{"compound": "rhombohedral Cd4MgSe2Te3", "space_group": "No. 160", "method": "r2SCAN meta-GGA", "remark": "without LO-TO splitting", "highest zone-center phonon frequency [cm-1]": 273}
{"compound": "orthorhombic AlNi2La2", "space_group": "No. 71", "method": "HISS", "calculated band gap [eV]": 0.00}
{"compound": "MoRuNi2", "space_group": "Pmm2", "method": "BLYP", "calculated band gap [eV]": 0.00}
{"compound": "tetragonal NbAlSr2O6", "space_group": "No. 87", "system": "+2.4% uniaxial deformation along [110], cell otherwise fixed", "method": "r2SCAN meta-GGA", "remark": "doubtful; without LO-TO splitting", "highest zone-center phonon frequency [cm-1]": 825}
{"compound": "cubic RuNi", "space_group": "No. 221", "system": "using the NiMn cell parameters", "method": "WC", "density of states within about 0.2 eV of the Fermi level [states/eV per atom]": 1.253, "mean Fermi velocity [10⁵ m/s]": 3.965, "largest spin moment on one atom [μB]": 0.000}
{"compound": "rhombohedral AlSc2Rb3Sb3H3", "space_group": "No. 146", "method": "DFT-LDA", "calculated band gap [eV]": 1.52}
{"compound": "chalcopyrite ZnSiN2", "method": "rSCAN", "calculated band gap [eV]": 3.81}
{"compound": "tetragonal Ga2GeTe", "space_group": "No. 122", "system": "+2% biaxial strain parallel to (001)", "method": "PET-OMat-S (machine-learned potential)", "energy relative to the unstrained cell [meV/atom]": 4.632, "mean in-plane stress, positive in tension [GPa]": 1.304}